First-principles data

Within DFT-PBEsol, W3MoC4 in Amm2 is found to have a volume of 10.3 Å³ per atom. CsAlC2S3O3 in P1 was studied in DFT (LDA) (remark: doubtful: it includes the strain energy of another functional's geometry), where its formation energy equals -1.23 eV per atom. Within hybrid DFT (HSE06), NbPtCu4 in F-43m is found to have a bulk modulus of 192 GPa. ordered Li0.5Rb0.5NaS in P4mm was studied in AM05, where its calculated smallest direct gap equals 2.101 eV. Ba2CaSrNb2O9 in P-3m1 was studied in DFT (r2SCAN), where its electron effective mass equals 0.92 electron masses. Within M06-SX, cadmium bromide in Fm-3m is found to have a calculated band gap of 1.59 eV. Measurements on CdBr2 (R-3m) find a band gap of 4.5 eV. Ca4H6BrCl in C2/m was studied in SevenNet-0 (machine-learned potential), where its volume equals 14.7 Å³ per atom. Within hybrid DFT (HSE06), MoGeO2 in C2/m is found to have a formation energy of -1.11 eV per atom. PbCdSnS3 in P3m1 (+0.75% biaxial strain in the (0001) plane) was studied in SevenNet-0 (machine-learned potential), where its lowest optical phonon at the zone centre (negative if imaginary) equals -28.74 cm⁻¹. Li3Sc3Ag3Al2Ga in Imm2 (-1% biaxial strain in the (001) plane) was studied in DFT (r2SCAN), where its lattice constant a equals 4.509 Å, its lattice constant b equals 13.53 Å, its lattice constant c equals 6.515 Å, its density equals 5.038 g/cm³, its mean distance to the nearest neighbour equals 2.762 Å and its shortest distance from Ga to its first shell of neighbours equals 2.760 Å. Within hybrid DFT (HSE06), Hf2ZrGa3 in Cmmm (+2.25% biaxial strain in the (001) plane) is found to have a calculated band gap of 0.00 eV. Ga3Al2BAs6 in P3m1 was studied in hybrid DFT (HSE06) (remark: without LO-TO splitting), where its highest zone-center phonon equals 655 cm⁻¹. ordered TaCuSiAs0.5P0.5 in P4mm was studied in HISS+SOC, where its density of states within about 0.2 eV of the Fermi level equals 0.248 states/eV per atom. Within DFT (r2SCAN), ordered Hf0.5Ti1.5GeC3 in P3m1 (remark: doubtful) is found to have an electron effective mass of 0.83 electron masses. Within hybrid DFT (HSE06), Ti6Cd2Cu in Fmmm (+0.75% uniaxial strain along [010]) is found to have a calculated band gap of 0.00 eV. Within DFT (LDA), MoRuNi2 in I-4m2 is found to have a density of states within about 0.2 eV of the Fermi level of 1.029 states/eV per atom and a mean Fermi velocity of 2.637 10⁵ m/s. Within DFT (LDA), In2Ge2ScGaSe6 in C2 is found to have a density of states within about 0.4 eV of the Fermi level of 0.263 states/eV per atom. Tl2SrPbBr6 in R3 was studied in DFT-PBEsol, where its volume equals 37.5 Å³ per atom. Within hybrid DFT (HSE06), ordered Ba0.5Sr0.5CaOS in P3m1 is found to have a calculated smallest direct gap of 4.307 eV. Within DFT-PBEsol, LiBaP in P-6m2 is found to have a volume of 24.4 Å³ per atom. Within PET-OMat-S (machine-learned potential), ordered In0.5Ga0.25Al0.25N in P-42m (-2% biaxial strain in the (001) plane) is found to have an energy relative to the unstrained cell of 7.044 meV/atom and a mean in-plane stress, positive in tension of -4.265 GPa. Within EAM (force field), TiAuAl in P-6m2 (remark: doubtful: it relaxed to a cell whose proportions differ from the given one's by over 8%) is found to have a shear modulus (Hill average) of 22.94 GPa, a Young's modulus (Hill average) of 63.97 GPa, an energy relative to the F-43m structure of -341.7 meV/atom, a Poisson's ratio (Hill average) of 0.394, a longitudinal speed of sound in a polycrystal of 3.962 km/s and a transverse speed of sound in a polycrystal of 1.656 km/s. Within r²SCAN+D3(BJ), VBiO5 in C2/c is found to have a calculated band gap of 1.35 eV. TiW4 in P-1 was studied in DFT (r2SCAN), where its volume equals 15.9 Å³ per atom. Within hybrid DFT (HSE06), SnSi3 in Pmn21 is found to have a calculated band gap of 0.70 eV. Sr2TaNO3 in Cmcm (-1.2% biaxial strain in the (010) plane) was studied in r²SCAN+rVV10, where its energy relative to the unstrained cell equals 3.781 meV/atom and its mean in-plane stress, positive in tension equals -3.482 GPa. Zr2TiMo3N6 in P312 was studied in DFT (LDA), where its formation energy equals -1.55 eV per atom. MgCa3O4 in P-43m (on the lattice of MgCd3O4) was studied in HSE06+BSE, where its refractive index at 589 nm with excitons equals 1.926. Within BEEF-vdW, ordered ZrSe0.5S0.5 in Imma is found to have a formation energy of -1.31 eV per atom. Within hybrid DFT (HSE06), ordered Hg0.75Zn0.25Te in Amm2 (at 2 GPa) is found to have a volume of 32.3 Å³ per atom. magnesium selenide in I-4m2 was studied in DD-r²SCANH, where its calculated band gap equals 4.59 eV. Experimentally, MgSe (zinc blende, F-43m) has a band gap of 4.05 eV (300 K). Within HSE03, ordered Sb2S2.5Te0.5 in C2/m is found to have a density of states within about 0.2 eV of the Fermi level of 0.039 states/eV per atom.